- amorphous In-Ga-Zn-O (In:Ga:Zn = 2:1:3), O atom (neighbours Zn at 2.10 Å (which has 5 O), In at 2.20 Å (5 O), In at 2.27 Å (5 O), In at 2.33 Å (6 O); 2.66 Å from the defect) at an O vacancy (charge +2; the missing O was bonded to 2 In and 2 Zn; nearest metals Zn at 2.5 Å, Zn at 2.5 Å, In at 2.5 Å, In at 3.0 Å and Zn at 3.1 Å): r2SCAN with a full core hole (remark: such values missed their lab check; a learned potential made the glass) O K-edge absorption onset shift relative to the same atom without the defect -0.58 eV, shift in the center of gravity of the O K-edge absorption relative to the same atom without the defect -0.44 eV
- amorphous In-Ga-Zn oxide (In:Ga:Zn = 1:3:6), O atom (neighbours Zn at 1.97 Å (which has 4 O), Zn at 2.04 Å (4 O), In at 2.09 Å (5 O), In at 2.33 Å (6 O); 2.45 Å from the defect) at an O vacancy (charge 0; the missing O was bonded to 1 Ga and 3 Zn; nearest metals Ga at 1.4 Å, Zn at 1.7 Å, Zn at 1.8 Å, Zn at 2.5 Å and Zn at 3.5 Å): r2SCAN with a full core hole (remark: such values missed their lab check; a learned potential made the glass) O K-edge absorption onset shift relative to the same atom without the defect 0.03 eV, shift in the center of gravity of the O K-edge absorption relative to the same atom without the defect 0.15 eV
- amorphous In-Ga-Zn-O (In:Ga:Zn = 1:4:1), O atom (neighbours Ga at 1.86 Å (which has 5 O), Ga at 1.86 Å (3 O); 3.15 Å from the defect) at an O vacancy (charge 0; the missing O was bonded to 3 Ga; nearest metals Ga at 1.5 Å, Ga at 1.7 Å, Ga at 2.5 Å, Ga at 3.3 Å and Ga at 3.5 Å): LAK with a full core hole on r2SCAN geometries (remark: such values missed their lab check; a learned potential made the glass) O K-edge absorption onset shift relative to the same atom without the defect -0.44 eV, shift in the center of gravity of the O K-edge absorption relative to the same atom without the defect 0.03 eV
- amorphous In-Ga-Zn-O (In:Ga:Zn = 2:3:1), O atom (neighbours Zn at 1.98 Å (which has 5 O), In at 2.14 Å (6 O), In at 2.22 Å (4 O), In at 2.35 Å (6 O); 3.53 Å from the defect) at an O vacancy (charge 0; the missing O was bonded to 1 In, 1 Ga and 1 Zn; nearest metals In at 1.8 Å, Ga at 2.0 Å, Zn at 2.2 Å, In at 3.3 Å and In at 3.5 Å): r2SCAN with a full core hole (remark: such values missed their lab check; a learned potential made the glass; includes a lasting rearrangement of the glass) O K-edge absorption onset shift relative to the same atom without the defect -0.20 eV, shift in the center of gravity of the O K-edge absorption relative to the same atom without the defect 0.19 eV
- a-GaZnO (Ga:Zn = 1:2), O atom (of a hydroxyl; neighbours Ga at 1.92 Å (which has 4 O), Zn at 2.08 Å (4 O), Zn at 2.22 Å (5 O); H at 0.970 Å; 0.97 Å from the defect) at interstitial H (charge +1; as a hydroxyl; nearest metals Ga at 2.4 Å, Zn at 2.5 Å, Zn at 2.6 Å, Ga at 2.8 Å and Zn at 3.1 Å): LAK with a full core hole on r2SCAN geometries (remark: such values missed their lab check; a learned potential made the glass) O K-edge absorption onset shift relative to the same atom without the defect 1.66 eV, shift in the center of gravity of the O K-edge absorption relative to the same atom without the defect 0.52 eV
- a-InZnO (In:Zn = 5:1), O atom (neighbours Zn at 2.00 Å (which has 5 O), In at 2.09 Å (6 O), In at 2.12 Å (6 O); 2.66 Å from the defect) at an O vacancy (charge +2; the missing O was bonded to 4 In; nearest metals In at 2.0 Å, In at 2.5 Å, In at 2.9 Å, In at 3.0 Å and Zn at 3.2 Å): r2SCAN with half a core hole (remark: such values missed their lab check; a learned potential made the glass; includes a lasting rearrangement of the glass) O K-edge absorption onset shift relative to the same atom without the defect -0.37 eV, shift in the center of gravity of the O K-edge absorption relative to the same atom without the defect -0.09 eV
- a-GaZnO (Ga:Zn = 5:1), O atom (neighbours Ga at 1.85 Å (which has 4 O), Ga at 1.90 Å (4 O), Ga at 1.94 Å (3 O); 2.88 Å from the defect) at an O vacancy (charge 0; the missing O was bonded to 2 Ga and 1 Zn; nearest metals Ga at 1.6 Å, Ga at 1.7 Å, Zn at 2.6 Å, Ga at 3.0 Å and Ga at 3.3 Å): LAK with a full core hole on r2SCAN geometries (remark: such values missed their lab check; a learned potential made the glass) O K-edge absorption onset shift relative to the same atom without the defect -0.33 eV, shift in the center of gravity of the O K-edge absorption relative to the same atom without the defect 0.03 eV
- amorphous In-Ga oxide (In:Ga = 1:2), O atom (neighbours Ga at 2.02 Å (which has 4 O), In at 2.10 Å (5 O), Ga at 2.20 Å (5 O), In at 2.23 Å (5 O); 2.4 Å from the defect) at an O vacancy (charge 0; the missing O was bonded to 3 In and 1 Ga; nearest metals Ga at 1.8 Å, In at 2.0 Å, In at 2.0 Å, In at 2.8 Å and In at 3.6 Å): LAK with a full core hole on r2SCAN geometries (remark: such values missed their lab check; a learned potential made the glass) O K-edge absorption onset shift relative to the same atom without the defect -0.45 eV, shift in the center of gravity of the O K-edge absorption relative to the same atom without the defect -0.35 eV